Task: estimate the SCAN result for SnGeSi2O8 in Cmm2, #35.
Answer: computed band gap 3.1 eV